Simulation summary

r2SCAN+rVV10 predicts that MnZnGa2 (P4/mmm) has an electronic density of states near the Fermi level (within about 0.4 eV) of 0.242 states/eV per atom and a highest spin moment of any atom of 3.646 μB.
MACE-MPA-0 (machine-learned potential) gives Ag2SeSrTe (P3m1) a lowest optical phonon frequency at Γ (imaginary shown as negative) of 40.33 cm⁻¹.
PET-OMat-S (machine-learned potential) predicts that AlPtTa (F-43m) has a volume of 18.6 Å³/atom.
HSE06 predicts that Te substituting for Po in O2Po (Fm-3m) (on 1 of 16 sublattice sites) has a calculated largest energy gap near the Fermi level of 2.348 eV and a calculated HOMO-LUMO gap of 2.348 eV.
LDA predicts that the (10-10) surface of Mg3N2 (P63/mmc) (12.0 Å film) has an ionization energy of 3.68 eV.
WC gives S substituting for O in rutile O2W (doped with 6.25% sulfur) (remark: doubtful: the cells may differ in a second way, such as a distortion that only some of them made, so their differences needn't come from the stated change) an electronic density of states near the Fermi level (within about 0.4 eV) of 0.311 states/eV per atom.
r2SCAN predicts that P substituting for As in As2BaGe2 (P4_2mc) (doped with 6.25% phosphorus) has a calculated largest energy gap near the Fermi level of 0.448 eV and a calculated HOMO-LUMO gap of 0.448 eV.
r2SCAN gives the neutral O interstitial in AsMnNi14 (P4/mmm) (pure-element reservoirs, 32-atom supercell) a formation energy E_f of 0.56 eV.
LDA predicts that 21R-CSi (remark: doubtful: it includes the strain energy of another functional's geometry) has a ΔH_f of -0.25 eV per atom. Experiment gives CSi (phase not stated) a formation enthalpy of -65.3 kJ/mol (298 K, marked uncertain).
r2SCAN predicts that the (110) face of AsMgPt (F-43m) (film thickness 6.4 Å) has an E_vac − E_F of 4.35 eV.
HSE06 predicts that the (101) surface of Sc3Ir2Zn (P4/mmm) (12.1 Å film) (remark: doubtful: it includes the strain energy of another functional's geometry) has a γ_surf of 2.13 J/m2.
HSE06 gives neutral antisite Bi on the W sublattice in Bi2O6W (P4_2/mnm) (36-atom host supercell) a calculated largest energy gap near the Fermi level of 1.284 eV and a calculated HOMO-LUMO gap of 0.000 eV.
PBEsol predicts that neutral antisite Zn on the Pd sublattice (site 3 of 5) in Pd14ScZn (P4/mmm) (pure-element reservoirs, 32-atom supercell) has a formation energy E_f of -1.16 eV.
r2SCAN+rVV10 predicts that Au substituting for Pd in Fe3MnNiPd (Pm) (on 1 of 6 sublattice sites) (remark: doubtful: it includes the strain energy of another functional's geometry) has a ΔE_sub of 0.38 eV.
PBEsol+DMFT gives Li substituting for Mg in Ge2MgRu2 (I4/mmm) (on 1 of 5 sublattice sites) a max. long-lived d moment (PM state) of 0.088 μB and a maximum short-time (τ = 0) d-shell moment of 1.433 μB.
PBEsol gives BaSe2Te (P4mm) (remark: doubtful: the k-mesh, or the interpolation on it, may be too coarse) an electronic density of states near the Fermi level (within about 0.4 eV) of 0.133 states/eV per atom.